First-principles data

| formula | space group | system | method | result |
|---|---|---|---|---|
| Ca2Co2SnSi | P2_1/m | 2 + 2 superlattice | DFT (PBEsol) | mean nearest-neighbour (NN) distance of silicon for a coordination number of 4 2.271 Å; mean nearest-neighbour (NN) distance of tin for a coordination number of 4 2.547 Å |
| MgSiN2 | Cm | - | hybrid DFT (HSE06) | mean nearest-neighbour (NN) distance of silicon for a coordination number of 4 1.769 Å |